Calculated properties

HSE06 run on ordered PbSe₀.₃₇₅Te₀.₆₂₅ in P2/m, neutral Va_Pb (site 3 of 5), 32-atom cell finished: theoretical largest gap near EF = 1.076 eV, theoretical energy of the lowest unoccupied state relative to the highest occupied state = 0.000 eV
DD-r2SCANH run on NbOCl2Br in C2, S substituting for Br, 1 in 6 finished: theoretical energy of the lowest unoccupied state relative to the highest occupied state = 2.851 eV, net μ_spin per cell = 1 Bohr magnetons, largest atomic spin magnetic moment = 0.676 Bohr magnetons
WC run on delta-AlLiO₂, Hg_Al, 1 in 10 finished: substitutional energy = 9.75 eV
HSE06 run on MnPt2Zn8 in Immm, (010) surface, 3.5 Å film (remark: not the ground state) finished: DOS near EF (about ±0.2 eV) = 0.424 states/eV per atom, largest atomic spin magnetic moment = 4.585 Bohr magnetons
LDA run on Al₃CuNi₄ in P4/mmm, (110) surface, 4.1 Å film (remark: doubtful) finished: DOS near EF (about ±0.2 eV) = 0.612 states/eV per atom
LDA run on ScNi5Al4 in P4/mmm, (110) surface, 4.1 Å film (remark: doubtful) finished: DOS near EF (about ±0.2 eV) = 0.572 states/eV per atom
r2SCAN run on ordered MgGe₀.₅Si₀.₅O₃ in P2₁/c, (010) surface, 7.6 Å film finished: E_vac − E_VBM = 6.64 eV
BEEF-vdW run on ordered PbZnSe₁.₆Te₀.₄ in P1 finished: theoretical largest gap near EF = 0.882 eV, theoretical energy of the lowest unoccupied state relative to the highest occupied state = 0.882 eV
PET-MAD-S 1.6 (machine-learned potential) run on γ-Ti₃O₅, Si_Ti (site 1 of 2), 1 in 12 finished: substitutional energy = 2.06 eV
PET-OMat-S (machine-learned potential) run on ordered Ru₂Si₀.₇₅Ge₀.₂₅ in Pm finished: GH = 98.23 GPa, Young's modulus (Voigt–Reuss–Hill average) = 260.5 GPa, maximum zone-centre vibrational frequency of the computational cell = 367.5 cm-1, E_mix (ref. Ru₂Si and Ru₂Ge, both Pnma) = 3.585 meV atom⁻¹, Poisson's ratio (Voigt–Reuss–Hill average) = 0.326, polycrystalline P-wave velocity = 6.184 km/s
AM05 run on Mo₄Sc₃ in I4/mmm, (100) surface, 4.8 Å film (remark: doubtful: it includes the strain energy of another functional's geometry) finished: surface energy γ = 2.33 J/m^2
PBEsol run on PtIrW₂ in P4/mmm finished: min. optical phonon freq. at Γ (imag. as negative) = 99.50 cm-1
SCAN run on CoNiCuAl2 in P3m1, Li substituting for Cu, 1 in 6 finished: DOS near EF (about ±0.4 eV) = 0.563 states/eV per atom
PET-OMat-S (machine-learned potential) run on BaMgAsH in P4/nmm finished: compression modulus = 37 GPa
r2SCAN run on Al₃MnBa in Pm3̄m, neutral Va_Al, 40-atom cell (remark: doubtful) finished: spin polarisation in the vicinity of the Fermi level = -10.43 %, net μ_spin per cell = 3.734 Bohr magnetons, largest atomic spin magnetic moment = 3.169 Bohr magnetons
r2SCAN run on W₄V₄Hf in Imm2 finished: DOS near EF (about ±0.4 eV) = 1.008 states/eV per atom, E_mix (ref. Hf₅W₄ and V₅W₄, both I4/mmm) = 44.10 meV atom⁻¹